Computed values

crystal  space group  functional  remark  CBM effective mass [m_0]
SnSeS  P1, #1  PBE+D3(BJ)  doubtful  0.32